{"compound": "Si₃N₄(0001) (β phase, NH₂: 6.0 nm⁻², NH: 6.0 nm⁻²)", "system": "surface N atom (bonded to 2 H and Si, and to Hf of the adsorbate; donating an H bond to N; 0.2 Å above the adsorbate-free surface's top heavy atom) beside the adsorbed product of the step N-Hf(NEtMe)3* + N2H4 → N-Hf(NEtMe)2(NHNH2)* + HNEtMe (earlier: Hf(NEtMe)4 binds at N-H and loses NEtMe as HNEtMe), 0.67 nm⁻² coverage", "method": "r2SCAN+rVV10", "remark": "the product may have lower forms", "shortest bond length N-H [Å]": 1.02, "longest bond length N-H [Å]": 1.03, "bond length N-Si [Å]": 1.75, "bond length N-Hf (to the adsorbate) [Å]": 2.53, "hydrogen-bond length from H to its acceptor (donated to N) [Å]": 1.94}